formula; symmetry; system; method; remark; result
MnFe4Pt3Pd4; Pmmm; +1.5% shear strain between [100] and [010]; DFT-PBEsol; not the ground state; net spin moment 1.51 μB/atom
NaAlSe2; I-42d; -; PET-MAD-S 1.6 (machine-learned potential); -; "VRH shear modulus G 7.71 GPa; VRH-averaged elastic modulus E 21.34 GPa; c11 66.06 GPa; c12 22.67 GPa; c13 26.81 GPa; c33 26.97 GPa"
Nb7C2N5; Immm; Immm order with 43% unlike pairs; DFT-PBEsol; -; calculated bandgap energy 0.00 eV
BaSrRhSn; R3m; -; DFT (LDA); -; "electronic density of states near the Fermi level (within about 0.2 eV) 0.940 states/eV per atom; average band velocity magnitude at EF 3.311 10⁵ m/s"
C14H16Cu2N8S4; P-1; -; r²SCAN+D3(BJ); -; lowest Γ-point phonon frequency excluding acoustic modes (imaginary reported as negative) 53.57 1/cm
TaV2MoO6; R3; -0.8% biaxial strain in the (0001) plane; PBEsol+U; -; "electronic density of states near the Fermi level (within about 0.2 eV) 0.205 states/eV per atom; spin polarisation near the Fermi level -96.01 %; maximum spin magnetic moment on a single atom 1.833 Bohr magnetons"
C4H3N3; Pc; at 6 GPa; mTASK; -; calculated bandgap energy 5.05 eV
RuAsS; P2_1; -; DFT-HSE06; -; conduction-band effective mass 1.80 m_0
LaMnO3; C2/m; -; DFT-HSE06; not the ground state; net spin moment 0.00 μB/atom
VPd7; Fm-3m; -; HISS; -; "electronic density of states near the Fermi level (within about 0.2 eV) 0.456 states/eV per atom; spin polarisation near the Fermi level 52.40 %; maximum spin magnetic moment on a single atom 2.605 Bohr magnetons"
VMo2NbS8; P2/m; -; PET-OMAD-S (machine-learned potential); -; "VRH shear modulus G 84.36 GPa; VRH-averaged elastic modulus E 194.0 GPa; Poisson's ratio (Voigt–Reuss–Hill average) 0.149; speed of sound (longitudinal, polycrystalline) 6.357 km s⁻¹; transverse elastic wave velocity in the polycrystal 4.081 km s⁻¹; Debye temperature from elastic wave velocities 527.6 K"
CClN; Pmmn; at 4.5 GPa; DFT (LDA); -; conduction-band effective mass 0.70 m_0